DFT results

## BaTlBi (space group P3m1)
r2SCAN+rVV10 results
D_calc: 8.14 g/cm^3
energy above the convex hull of competing phases: -21 meV per atom
atomization energy per atom: 3.13 eV per atom

## PrTmCo2O6 (space group R3, No. 146)
r2SCAN results
D_calc: 8.32 g/cm^3
energy above the convex hull of competing phases: 53 meV per atom

## CsBaBi (space group Pnma)
r2SCAN+rVV10 results
D_calc: 5.38 g/cm^3
energy above the convex hull of competing phases: -40 meV per atom
atomization energy per atom: 2.78 eV per atom

## Li3PS4 (space group Cm, No. 8)
r2SCAN results
D_calc: 1.88 g/cm^3
atomization energy per atom: 3.55 eV per atom

## CsTlBi2S4 (space group Pm)
r2SCAN+rVV10 results
D_calc: 6.30 g/cm^3
energy above the convex hull of competing phases: 7 meV per atom
atomization energy per atom: 3.28 eV per atom

## K2PbO2 (space group P-1)
r2SCAN results
D_calc: 4.68 g/cm^3
energy above the convex hull of competing phases: -9 meV per atom
atomization energy per atom: 3.44 eV per atom

## Sc3Ir3GeP2 (space group P-62m)
r2SCAN results
D_calc: 10.06 g/cm^3
energy above the convex hull of competing phases: -49 meV per atom
atomization energy per atom: 6.16 eV per atom
DOS at EF: 0.34 per eV per atom

## KTiNi5Te2 (space group P4/mmm, No. 123)
r2SCAN+rVV10 results
D_calc: 6.69 g/cm^3
energy above the convex hull of competing phases: 63 meV per atom
atomization energy per atom: 4.37 eV per atom
DOS at EF: 0.31 per eV per atom

## Na2PdP2O7 (space group P-1)
r2SCAN+rVV10 results
D_calc: 3.23 g/cm^3
energy above the convex hull of competing phases: 74 meV per atom
atomization energy per atom: 4.88 eV per atom

## Na2HgO2 (space group I4/mmm)
r2SCAN+rVV10 results
D_calc: 6.19 g/cm^3
energy above the convex hull of competing phases: -146 meV per atom
atomization energy per atom: 2.97 eV per atom

## NaSbO3 (space group Fd-3m)
r2SCAN results
D_calc: 4.74 g/cm^3
energy above the convex hull of competing phases: 40 meV per atom
atomization energy per atom: 4.18 eV per atom
lab value: NaSbO3 (R-3): density 4.8 g/cm³ (powder, commercial grade, about 95% pure)

## Cs2NaSb (space group P63/mmc)
r2SCAN results
D_calc: 3.71 g/cm^3
energy above the convex hull of competing phases: -13 meV per atom
atomization energy per atom: 1.81 eV per atom

## Na3Sc(BO3)2 (space group P2_1/c, No. 14)
r2SCAN results
D_calc: 2.91 g/cm^3
atomization energy per atom: 5.73 eV per atom

## Ga2IBr (space group Amm2)
r2SCAN+D4 results
D_calc: 4.86 g/cm^3
energy above the convex hull of competing phases: 121 meV per atom

## CaPtZn2Ge (space group I4mm, No. 107)
r2SCAN results
D_calc: 7.78 g/cm^3
energy above the convex hull of competing phases: 34 meV per atom
atomization energy per atom: 3.54 eV per atom
DOS at EF: 0.42 per eV per atom

## LuScRu2 (space group Fm-3m, No. 225)
r2SCAN results
D_calc: 10.14 g/cm^3
energy above the convex hull of competing phases: 8 meV per atom
atomization energy per atom: 5.71 eV per atom
DOS at EF: 0.75 per eV per atom